Computed values

[r2SCAN meta-GGA] AuHf3N2 (P63/mmc), (10-11) slab: surface energy σ = 1.83 J/m^2
[HSE06, as a correction to r2SCAN] orthorhombic lanthanum orthoborate, (101) slab, against: GaN: HSE06 ionization potential = 6.62 eV, depth of the HSE06 conduction band minimum below the vacuum level = -0.05 eV
[HSE06+D3] AgCuAl2Te4 (I-4): net spin moment = 0.00 Bohr magnetons per atom
[r2SCAN meta-GGA] spinel GaV2O4 (Fd-3m) (remark: the magnetic order is undecided): max. atomic moment = 1.78 μB, magnetization = 0.00 T, magnitude of the spin polarisation of the Fermi-level density of states = 0.00 %
[r2SCAN meta-GGA] Li2CaHf2N4 (R-3m): mean atomic volume = 11.3 Å^3/atom
[r2SCAN meta-GGA] Zn23Be2S24 (Cm): bulk modulus B = 75 GPa
[r2SCAN+rVV10] arsenic dioxide (P21): calculated E_gap = 4.17 eV
[r2SCAN meta-GGA] Gd4CuHf2O12 (P-1): shear modulus G = 72 GPa, Young's modulus E = 189 GPa
[r2SCAN meta-GGA] Ca3IrN (Cmcm): shear modulus G = 34 GPa, Young's modulus E = 86 GPa
[r2SCAN meta-GGA] La6PaO12 (R-3): ΔHf = -3.67 eV/atom
[r2SCAN meta-GGA] Ag2Ta2O7 (Fd-3m): shear modulus G = 64 GPa, Young's modulus E = 169 GPa
[r2SCAN+D4] scandium(II) chloride (P63/mmc): ΔHf = -2.27 eV/atom
[r2SCAN meta-GGA] MnRh2ZnSb (I4/mmm): mean atomic volume = 16.4 Å^3/atom
[r2SCAN+rVV10] Ba2MgH6 (P-3m1): bulk modulus B = 38 GPa
[RPBE] Zr3Ru4Bi (Im-3m), (110) surface (remark: on the ZrRu side of (110), nearest to Ru and Zr): RPBE activation energy for N2 dissociation from the gas phase = 0.12 eV
[HSE06 hybrid DFT] Ca4Ga6O12(O2) (R3m): ΔHf = -2.27 eV/atom
[r2SCAN meta-GGA] Ni4Al3Ge (Im-3m): ΔHf = -0.52 eV/atom
[r2SCAN+rVV10] Sr3Ni4 (R-3m): mean atomic volume = 24.2 Å^3/atom
[r2SCAN meta-GGA] rubidium dititanate (Cmce): electron self-trapping energy = 0.46 eV, self-trapped electron level depth = 1.38 eV, Ti-centered electron polaron level depth = 1.38 eV
[r2SCAN meta-GGA] CsLa2Ir2Si8 (Cmmm): net spin moment = 0.00 Bohr magnetons per atom
[HSE06 hybrid DFT] Cu(BF4)F2 (P21/c): calculated E_gap = 2.57 eV
[r2SCAN meta-GGA] Sr5La2Pd17 (Cmm2): mean atomic volume = 19.8 Å^3/atom
[HSEsol] In18GeSb6S35 (Pm): ΔHf = -0.53 eV/atom
[r2SCAN meta-GGA] yttrium molybdate (R-3c): shear modulus G = 15 GPa, Young's modulus E = 40 GPa